Calculated properties

Compound & Space group & Case & Method & Result \\
\hline
MgHgZnTe3 & P3m1 & (11-20) surface, 9.0 Å film & DFT (PBEsol) & surface energy 0.25 J/m² \\
reidite (ZrSiO$_{4}$) & - & (001) facet, slab thickness = 5.3 Å & DFT (PBE) & surface energy 0.82 J/m² \\
SnGeCSi$_{5}$ & P1 & - & GFN1-xTB (tight binding) & density of states within about 0.4 eV of the Fermi level 0.168 states/eV per atom \\
GeSe & - & freestanding sheet & DFT (PBEsol) & ionization potential 4.28 eV \\